| crystal | space group | system | method | remark | result |
|---|---|---|---|---|---|
| Sn4GeSi7 | P1 | Bi substituting for Sn (site 2 of 4), 1 in 12 | r2SCAN | - | lattice constant a 4.103 Å; lattice constant b 8.332 Å; lattice constant c 9.245 Å; mean distance from the doped site to its 4 nearest neighbours 2.822 Å; change in volume per atom 0.735 % |
| ZnPt9Ti2 | P4/mmm | neutral V_Pt (site 1 of 4), 24-atom supercell, referenced to the pure elements | HSE06 | doubtful: it includes the strain energy of another functional's geometry | defect formation energy 2.00 eV |
| PtSrRa2O6 | Fm-3m | Cs_Ra, 1 out of 8 | BEEF-vdW | - | density of states within about 0.4 eV of the Fermi level 0.744 states/eV per atom |
| KBr3 | P-1 | (010) surface, 12.3 Å film | LDA | - | electron affinity 4.92 eV |